First-principles data

| Crystal | Symmetry | Functional | Result |
|---|---|---|---|
| Rb₂CdMnF₆ | Fm3̄m, no. 225 | r2SCAN+U | VB1–VB2 splitting in the spin channel of the VBM 0.29 eV |
| Rb₂CrCl₄F₂ | Fmmm, no. 69 | r2SCAN+U+rVV10 | VB1–VB2 splitting in the spin channel of the VBM 0.31 eV |
| Ag₂CuPdF₆ | P2₁/c, no. 14 | r2SCAN | VB1–VB2 splitting in the spin channel of the VBM 0.13 eV |
| Rb₂BaOs₂O₇ | I4/mmm, no. 139 | r2SCAN | VB1–VB2 splitting in the spin channel of the VBM 0.00 eV |
| Ag₂CuCoO₄ | P2/m, no. 10 | r2SCAN+U | VB1–VB2 splitting in the spin channel of the VBM 0.16 eV |
| Fe6O5F7 | C2 | r2SCAN+U | VB1–VB2 splitting in the spin channel of the VBM 1.11 eV; absolute energy difference between the majority- and minority-spin VBMs 0.84 eV |
| Ca₂ThNpN₄ | P2/m, no. 10 | r2SCAN | VB1–VB2 splitting in the spin channel of the VBM 0.49 eV |
| Ca3FeAlSi3O12 | Ia-3 | r2SCAN+U | VB1–VB2 splitting in the spin channel of the VBM 0.00 eV |
| LiBiCu₂F₈ | I422, no. 97 | r2SCAN | VB1–VB2 splitting in the spin channel of the VBM 0.00 eV |
| CuSn(BO₃)₂ | P1̄, no. 2 | r2SCAN | VB1–VB2 splitting in the spin channel of the VBM 0.00 eV |
| Na₂ZnCoF₇ | Imma, no. 74 | r2SCAN+U | VB1–VB2 splitting in the spin channel of the VBM 0.03 eV |
| CeYPdSe₃ | Cmcm, no. 63 | r2SCAN | VB1–VB2 splitting in the spin channel of the VBM 0.13 eV |
| C₂₄H₂₆Cr | P1̄, no. 2 | r2SCAN+rVV10 | VB1–VB2 splitting in the spin channel of the VBM 1.42 eV |
| Ba2AgNpS5 | Cmc21 | r2SCAN+rVV10 | VB1–VB2 splitting in the spin channel of the VBM 0.09 eV |
| CuCo₃(PO₄)₄ | Pm, no. 6 | r2SCAN+U | VB1–VB2 splitting in the spin channel of the VBM 0.04 eV |
| GdYO₂Cl₂ | P4mm, no. 99 | r2SCAN | VB1–VB2 splitting in the spin channel of the VBM 0.00 eV |